BaCu2Ga5 (Immm) by hybrid DFT (HSE06) -> computed band gap 0.00 eV
TiAg2Al (P4/mmm), (110) surface, 4.2 Å film by r²SCAN+rVV10 (remark: doubtful) -> spin polarization near E_F -1.21 %
hexagonal ordered AlP0.5As0.5 (P-6m2, hexagonal), (11-20) surface, thickness t = 9.1 Å by DFT (r2SCAN) -> γ_surf 0.00 J/m^2
trigonal LaH2I (P-3m1, trigonal), two-dimensional structure, 1L by N12-SX -> valence band maximum below the vacuum level 6.28 eV
V7Co6, thin film exposing the (10-11) face, ≈8 Å thick, Co → Ni substitution at the outermost Co sites by BEEF-vdW (remark: doubtful: the cells may differ in a second way, such as a distortion that only some of them made, so their differences needn't come from the stated change) -> net spin moment 0.28 μ_B/atom
NiTa2O6 (P42/mnm) by DFT (r2SCAN) -> formation energy per atom -2.69 eV/atom
rock-salt TaC (Fm-3m) by DFT-PBEsol -> electronic DOS in a window of about ±0.4 eV centered on the Fermi energy 0.311 states/eV per atom
orthorhombic Sc3Cu2Ga9 (Immm, orthorhombic), neutral Cu(i), 42-atom supercell, elemental reference states by DFT (r2SCAN) -> E_form 1.25 eV
orthorhombic CsRb3Br4F4 (Amm2, orthorhombic) by hybrid DFT (HSE06) -> cell volume per atom 28.8 Å3/atom
Ca3InNSb2 (Immm), Si substituting for Sb, 1 in 10 by r²SCAN+SOC -> electronic DOS in a window of about ±0.4 eV centered on the Fermi energy 0.252 states/eV per atom
triclinic Rh2MnSe6 (P-1, triclinic) by DFT-PBEsol -> lattice parameter along the a axis 3.632 Å, cell parameter along the b axis 4.933 Å, cell parameter along the c axis 9.348 Å, crystal density 7.424 g/cm^3, nearest-neighbor distance averaged over all atoms 2.418 Å, average distance between Mn and its 6 nearest neighbours 2.405 Å
rhombohedral AuBi2Sb (R-3m, rhombohedral), (10-10) surface, thickness t = 6.2 Å by hybrid DFT (HSE06) (remark: doubtful: it includes the strain energy of another functional's geometry) -> γ_surf 0.33 J/m^2
orthorhombic Fe2CoNi5 (Pbam, orthorhombic), neutral Co(Ni) (site 3 of 3), 32-atom supercell by DFT (r2SCAN) -> mean outward relaxation of the nearest neighbours around the defect 0.001 Å, greatest distance moved by any host atom 0.025 Å
GaAl3P2As2 (Amm2), neutral As vacancy, 32-atom cell, from the pure elements by WC (remark: doubtful: it includes the strain energy of another functional's geometry) -> E_form 3.58 eV
tetragonal Y2Rh2Au (P4/mbm, tetragonal), (1 0 1) surface, thickness t = 10.1 Å by DFT (r2SCAN) -> γ_surf 1.43 J/m^2
tetragonal Pd4CuAl3 (P4/mmm, tetragonal) by r²SCAN+SOC (remark: doubtful: it includes the strain energy of another functional's geometry) -> formation energy per atom -0.76 eV/atom
Fe3Co2Pt4Ni (Pmm2), (110) surface, 6.4 Å film by HSE12s -> net spin moment 1.74 μ_B/atom
YTiGe (I4/mmm), (100) surface, 8.0 Å film by DFT-PBEsol -> net spin moment 0.17 μ_B/atom
FeCo2Pt, thin film exposing the (100) face, ≈7 Å thick, Fe → Mn substitution at the outermost Fe sites by DFT-PBEsol -> electronic DOS in a window of about ±0.2 eV centered on the Fermi energy 1.102 states/eV per atom, spin polarization near E_F -53.73 %, highest spin magnetic moment among all atomic sites 3.840 μB
hexagonal CoFe (P-6m2, hexagonal) by DFT (r2SCAN) -> electronic DOS in a window of about ±0.4 eV centered on the Fermi energy 0.979 states/eV per atom, spin polarization near E_F -73.55 %, highest spin magnetic moment among all atomic sites 2.757 μB; vs experiment: Fe0.5Co0.5 (alloy): ordered moment 2.9 μB (for Fe, neutron diffraction)
Li4Ba2As3P (Amm2) by DFT (r2SCAN) -> electron band mass 0.41 m_0
trigonal Lu2SnCl2 (P-3m1, trigonal) by GAM (remark: doubtful: it includes the strain energy of another functional's geometry) -> formation energy per atom -0.97 eV/atom
hexagonal Y2Pt3Cu (P63/mmc, hexagonal), (10-10) surface, thickness t = 14.1 Å by optB88-vdW -> computed band gap 0.00 eV
hexagonal LaCo4Al (P-6m2, hexagonal) by r²SCAN+rVV10 -> electronic DOS in a window of about ±0.4 eV centered on the Fermi energy 0.897 states/eV per atom, spin polarization near E_F -52.31 %, highest spin magnetic moment among all atomic sites 1.820 μB
orthorhombic BeCd2O3 (Cmc21, orthorhombic), (1 1 0) surface, thickness t = 15.0 Å by hybrid DFT (HSE06) -> γ_surf 1.80 J/m^2
orthorhombic CoAsO4 (Imma, orthorhombic), (1 1 0) surface, thickness t = 10.0 Å by DFT (r2SCAN) -> γ_surf 1.09 J/m^2
CdZn2S3 (Cm), neutral S vacancy (site 6 of 6), 36-atom cell, from the pure elements by r²SCAN+D3(BJ) -> E_form 2.46 eV
Ba3Cu4Sb4 (C2/m) by PET-MAD-S 1.6 (machine-learned potential) -> Voigt–Reuss–Hill shear modulus 29.05 GPa, Young's modulus (Voigt–Reuss–Hill average) 73.11 GPa, Voigt-Reuss-Hill Poisson ratio ν_VRH 0.258, speed of sound (longitudinal, polycrystalline) 3.703 km s⁻¹, S-wave velocity of the polycrystalline material 2.113 km s⁻¹, Debye temperature (elastic) 233.7 K
ordered Hg0.5Zn0.5S, thin film exposing the (110) face, roughly 8 angstroms thick, using the ordered phase's crystallographic axes, outermost sulfur atoms replaced by tellurium by DFT-PBEsol -> valence band maximum below the vacuum level 5.34 eV
monoclinic Zr3S2Se3Te (Cm, monoclinic) by MS-B86bl (remark: doubtful: it includes the strain energy of another functional's geometry) -> formation energy per atom -1.33 eV/atom
KRuPb2O6 (P21/c), (010) surface, 6.3 Å film by MACE-MPA-0 (machine-learned potential) (remark: doubtful) -> γ_surf 0.29 J/m^2
rhombohedral Ti3InN (R-3m, rhombohedral), B(N), substituted fraction x = 1/7 by r²SCAN+rVV10 -> energy of substitution 2.40 eV